## amorphous InGaZnO4 (cooled at 3 K/ps), H that isn't a hydroxyl's at an O vacancy holding one H (charge 0; with one electron trapped on metals)
r2SCAN results
remark: not checked against measurements; a learned potential made the glass; such forms are almost never the stable ones; most sites may ionize in a larger cell
average isotropic ¹H hyperfine coupling constant over 6 sites: 107 MHz
lowest ¹H A<sub>iso</sub> among 6 sites: 7 MHz
maximum ¹H Fermi contact term among 6 sites: 195 MHz
variability (1 SD) of the Fermi contact term of the ¹H hyperfine interaction across 6 sites: 65 MHz